DFT results

* orthorhombic Ru3Mo (space group #63): GGA-PBEsol calculated E_gap 0.00 eV
* orthorhombic GaInPAs (0 1 0) (space group #25), 10.2 Å slab: GGA-PBEsol γ_surf 0.66 J/m2